Computed values

NiSc2O5 in P4_2/mbc, no. 135 / r2SCAN+U / D_calc 4.37 g/cc / energy above the lowest-energy combination of other phases 105 meV/atom
MnCoAsF in Pm / r2SCAN+rVV10 / D_calc 6.78 g/cc / energy above the lowest-energy combination of other phases 87 meV/atom / crystal binding energy relative to isolated atoms 4.29 eV/atom / DOS at EF 0.22 per eV per atom
Sb2O3 in Fd-3m / DFT (r2SCAN) / D_calc 5.37 g/cc / crystal binding energy relative to isolated atoms 4.13 eV/atom; vs observed: density = 5.583 g/cm³ (senarmontite, 299 K, X-ray cell volume); Sb2O3 (phase not stated): cohesive energy = 4.0547 eV per atom (0 K)
RbNiO2 in P-1 / DFT (r2SCAN) / D_calc 4.52 g/cc / energy above the lowest-energy combination of other phases 42 meV/atom / crystal binding energy relative to isolated atoms 4.06 eV/atom
V3BC2 in C2, no. 5 / DFT (r2SCAN) / D_calc 5.57 g/cc / energy above the lowest-energy combination of other phases 31 meV/atom / crystal binding energy relative to isolated atoms 6.57 eV/atom / DOS at EF 0.45 per eV per atom
CdGaBiSe in R3m, no. 160 / r2SCAN+D4 / D_calc 6.50 g/cc / energy above the lowest-energy combination of other phases 18 meV/atom / DOS at EF 0.01 per eV per atom
Ti6IrCu in P2_1/m, no. 11 / DFT (r2SCAN) / D_calc 7.18 g/cc / energy above the lowest-energy combination of other phases 5 meV/atom / crystal binding energy relative to isolated atoms 5.24 eV/atom / DOS at EF 0.73 per eV per atom
Ta3Ir3Bi2 in Cm, no. 8 / r2SCAN+rVV10 / D_calc 15.45 g/cc / energy above the lowest-energy combination of other phases 45 meV/atom / crystal binding energy relative to isolated atoms 7.05 eV/atom / DOS at EF 0.56 per eV per atom
CaPt3P2F2 in C2/m, no. 12 / DFT (r2SCAN) / D_calc 8.69 g/cc / energy above the lowest-energy combination of other phases 211 meV/atom / crystal binding energy relative to isolated atoms 5.18 eV/atom / DOS at EF 0.17 per eV per atom
CsMo2Br7 in I41/amd / r2SCAN+U+rVV10 / D_calc 4.81 g/cc / energy above the lowest-energy combination of other phases 69 meV/atom
HoCdMnScO6 in R3, no. 146 / r2SCAN+U / D_calc 6.55 g/cc / energy above the lowest-energy combination of other phases 84 meV/atom
Fe3Al8 in C2/c, no. 15 / DFT (r2SCAN) / D_calc 4.27 g/cc / energy above the lowest-energy combination of other phases 10 meV/atom / crystal binding energy relative to isolated atoms 4.11 eV/atom / DOS at EF 0.25 per eV per atom
Sc3MgPtP5 in P3m1 / r2SCAN+rVV10 / D_calc 4.69 g/cc / energy above the lowest-energy combination of other phases 124 meV/atom / crystal binding energy relative to isolated atoms 5.06 eV/atom / DOS at EF 0.20 per eV per atom
rock-salt magnesium selenide / DFT (r2SCAN) / D_calc 4.18 g/cc / energy above the lowest-energy combination of other phases 11 meV/atom / crystal binding energy relative to isolated atoms 3.58 eV/atom; vs observed: density = 4.21 g/cm³ (rock salt); MgSe (phase not stated): cohesive energy = 662 kJ/mol (heats of formation)
Bi2IrO5 in P2/c, no. 13 / r2SCAN+rVV10 / D_calc 9.65 g/cc / energy above the lowest-energy combination of other phases 168 meV/atom / crystal binding energy relative to isolated atoms 4.42 eV/atom
YW4B in Cm, no. 8 / DFT (r2SCAN) / D_calc 14.28 g/cc / energy above the lowest-energy combination of other phases 70 meV/atom / crystal binding energy relative to isolated atoms 7.13 eV/atom / DOS at EF 0.44 per eV per atom
KNbSe2 in P2_1/m, no. 11 / r2SCAN+rVV10 / D_calc 5.24 g/cc / energy above the lowest-energy combination of other phases 44 meV/atom / crystal binding energy relative to isolated atoms 4.44 eV/atom / DOS at EF 0.27 per eV per atom
AlMoO3(PO4) in P21/c / r2SCAN+rVV10 / D_calc 3.38 g/cc / energy above the lowest-energy combination of other phases 39 meV/atom / crystal binding energy relative to isolated atoms 5.85 eV/atom
AgTeOF5 in C2/c / DFT (r2SCAN) / D_calc 4.70 g/cc / crystal binding energy relative to isolated atoms 3.29 eV/atom
copper zirconate (CuZrO3) in Pc, no. 7 / DFT (r2SCAN) / D_calc 5.97 g/cc / crystal binding energy relative to isolated atoms 6.14 eV/atom
WMnCo2 in Cmcm, no. 63 / DFT (r2SCAN) / D_calc 11.59 g/cc / energy above the lowest-energy combination of other phases 71 meV/atom / crystal binding energy relative to isolated atoms 5.20 eV/atom / DOS at EF 0.36 per eV per atom
Ca3MgFe4Sn12 in P4_2/mmc, no. 131 / DFT (r2SCAN) / D_calc 6.47 g/cc / energy above the lowest-energy combination of other phases 156 meV/atom / crystal binding energy relative to isolated atoms 3.40 eV/atom / DOS at EF 0.46 per eV per atom
Mn5TeCl9 in P2_1/c, no. 14 / r2SCAN+rVV10 / D_calc 3.57 g/cc / energy above the lowest-energy combination of other phases 31 meV/atom / crystal binding energy relative to isolated atoms 3.62 eV/atom
Cu2HgBeO5 in P2 / r2SCAN+rVV10 / D_calc 7.58 g/cc / energy above the lowest-energy combination of other phases 101 meV/atom / crystal binding energy relative to isolated atoms 4.07 eV/atom